MoF6 adsorbed on bare monoclinic HfO2(001) (coverage 0.95 per nm², reacted: split into MoF4 (on Hf and O) and 2 × F (on Hf), 2 Mo-F bonds opened) was studied in RPBE-D3//r2SCAN+rVV10 (remark: not checked against measurements; the surface is metastable, as it has a lower form; other products may be lower), where its reactive adsorption energy from the gas (negative if exothermic) equals -4.16 eV.

Within r2SCAN+rVV10, Ta(NMe2)5 adsorbed on bare Ta(110) (coverage 0.81 per nm², reacted: split into TaC8H24N4 (on Ta), C2H4N (on Ta) and 2 × H (on Ta), 1 Ta-N and 2 C-H bonds opened) (remark: this method missed its lab check; other products may be lower) is found to have a reactive adsorption energy from the gas (negative if exothermic) of -6.43 eV.